First-principles data

loss of one Cl atom from adsorbed SiHCl to the surface, forming SiH* and Cl*, on Si-terminated NiSi2(111) was studied in rev-vdW-DF2, where its length of the breaking Si-Cl bond in the transition state equals 2.50 angstrom, its imaginary frequency of the transition state (magnitude, rigid slab) equals 145 cm^-1, its q_ads(TS), net Bader charge equals -0.34 e and its ΔE_ZPE‡ for the forward reaction equals -0.03 eV.

Within rev-vdW-DF2, SiCl4* dissociation to SiCl3* and Cl* on C54-phase TiSi2(131) with mixed Si/Ti termination (indexed with a < b < c) is found to have a length of the breaking Si-Cl bond in the transition state of 2.24 angstrom, an imaginary frequency of the transition state (magnitude, rigid slab) of 119 cm^-1, a q_ads(TS), net Bader charge of -0.41 e and a ΔE_ZPE‡ for the forward reaction of -0.04 eV.

Within rev-vdW-DF2, the decomposition of the SiCl adsorbate to Cl and Si adatoms on silicon-terminated tetragonal MoSi2(112) (remark: the saddle has no imaginary mode on a rigid slab; the saddle is mainly another motion than the bond's breaking) is found to have a length of the breaking Si-Cl bond in the transition state of 2.22 angstrom, a q_ads(TS), net Bader charge of -0.16 e and a ΔE_ZPE‡ for the forward reaction of -0.02 eV.

the reaction SiClF2* → SiF2* + Cl* on Co/Si-terminated CoSi(100) was studied in rev-vdW-DF2, where its length of the breaking Si-Cl bond in the transition state equals 2.68 angstrom, its imaginary frequency of the transition state (magnitude, rigid slab) equals 79 cm^-1, its q_ads(TS), net Bader charge equals -0.37 e and its ΔE_ZPE‡ for the forward reaction equals -0.01 eV.

the reaction SiCl2OCH(CH2N(CH3)2)(CH3)* → SiClOCH(CH2N(CH3)2)(CH3)* + Cl* on Ni/Si-terminated NiSi(111) was studied in rev-vdW-DF2, where its length of the breaking Si-Cl bond in the transition state equals 2.78 angstrom, its imaginary frequency of the transition state (magnitude, rigid slab) equals 72 cm^-1, its q_ads(TS), net Bader charge equals -0.41 e and its ΔE_ZPE‡ for the forward reaction equals -0.01 eV.

the reaction SiClF* → SiF* + Cl* on Si-terminated PtSi(011) (axes b < a < c) was studied in rev-vdW-DF2, where its length of the breaking Si-Cl bond in the transition state equals 2.46 angstrom, its imaginary frequency of the transition state (magnitude, rigid slab) equals 103 cm^-1, its q_ads(TS), net Bader charge equals -0.02 e and its ΔE_ZPE‡ for the forward reaction equals -0.02 eV.

loss of one Cl atom from adsorbed SiCl3N(CH3)2 to the surface, forming SiCl2N(CH3)2* and Cl*, on Si-terminated CoSi2(111) was studied in rev-vdW-DF2, where its length of the breaking Si-Cl bond in the transition state equals 2.14 angstrom, its imaginary frequency of the transition state (magnitude, rigid slab) equals 67 cm^-1, its q_ads(TS), net Bader charge equals -0.46 e and its ΔE_ZPE‡ for the forward reaction equals -0.01 eV.